1. B1-MgO/B1-ZnO (111) superlattice, alternating 2 and 2 cation layers, stress-free, space group R-3m: r2SCAN+rVV10 (remark: not checked against measurements) effective coordination number of Zn 6, largest displacement of Zn from its ideal site 0.02 Å, largest displacement of O from its ideal site 0.05 Å
2. ZnO:Cd (25 cat%), layered hexagonal structure with the layers fixed flat, lattice-matched in plane to wurtzite (0001), biaxially strained by +2%, one SQS supercell (Zn36Cd12O48): r2SCAN+rVV10 effective coordination number of Zn 3.4, mean bond length of Zn 1.929 Å, effective coordination number of Cd 4.3, mean bond length of Cd 2.170 Å, effective coordination number of O 3.4, mean bond length of O 1.970 Å